First-principles data

* interphase-boundary diffusion of P along coincidence-matched Cu(111)/N-terminated WC-prototype TaN(0001), lattices matched 4:3 by surface cells, in-plane rotation 30°, TaN lattice strained to fit by -0.6% and -0.6%: r2SCAN (remark: this method missed its lab check; an idealized interface) segregation energy from its most stable site in bulk Cu (negative if bound) -0.45 eV
* fcc Cu Σ7(321)[-111] symmetric tilt GB with P solute, solute coverage of 1.05 nm⁻²: r2SCAN (remark: this method missed its lab check) segregation energy from its most stable site in bulk Cu (negative if bound) (most stable site) -0.90 eV
* N diffusion along the coincidence interface of Cu(111) with bcc Ta(110), domain matching at 14:10 surface unit cells, 10.2° twist, Ta carrying strains of 3.1% and -2.7%: r2SCAN (remark: this method missed its lab check; an idealized interface; the defect probably lies lower away from the interface) segregation energy from its most stable site in bulk Cu (negative if bound) -4.50 eV
* C diffusion along the coincidence interface of Cu(001) with TiN(001), lattices matched 13:9 by surface cells, in-plane rotation 33.7°, TiN lattice strained to fit by 1.5% and 1.5%: RPBE (remark: the same calculation in r2SCAN missed its lab check; an idealized interface) segregation energy from its most stable site in bulk Cu (negative if bound) -1.09 eV
* O diffusion along the coincidence interface of Cu(111) with O-terminated α-quartz SiO2(0001), matched at 4:1 surface cells, rotated by 0°, SiO2 strained by 2.8% and 2.8%: r2SCAN (remark: this method missed its lab check; an idealized interface) segregation energy from its most stable site in bulk Cu (negative if bound) -1.20 eV
* B interface diffusion at the Cu(111) ∥ β-Si3N4(0001) CSL interface, lattices matched 9:1 by surface cells, in-plane rotation 0°, Si3N4 lattice strained to fit by -0.3% and -0.3%: RPBE (remark: the same calculation in r2SCAN missed its lab check; an idealized interface) segregation energy from its most stable site in bulk Cu (negative if bound) -0.89 eV
* Mg diffusion along the coincidence interface of Cu(111) with Al-terminated α-Al2O3(0001), lattices matched 13:4 by surface cells, in-plane rotation 13.9°, Al2O3 lattice strained to fit by -4.2% and -4.2%: r2SCAN (remark: this method missed its lab check; an idealized interface; metastable, as the host can rebuild around the defect; the cell's two interfaces act on each other across the thin layer) segregation energy from its most stable site in bulk Cu (negative if bound) -2.25 eV
* Cl diffusion along the coincidence interface of Cu(111) with Ta-terminated trigonal Ta2N(0001), lattices matched 13:9 by surface cells, in-plane rotation 13.9°, Ta2N lattice strained to fit by -1.2% and -1.2%: PBEsol (remark: the same calculation in r2SCAN missed its lab check; an idealized interface) segregation energy from its most stable site in bulk Cu (negative if bound) -0.86 eV
* Mn diffusion along the coincidence interface between Cu (111) and Mo (110), domain matching at 10:8 surface unit cells, 5.3° twist, Mo carrying strains of 0.3% and -1.7%: RPBE (remark: the same calculation in r2SCAN missed its lab check; an idealized interface) segregation energy from its most stable site in bulk Cu (negative if bound) -0.26 eV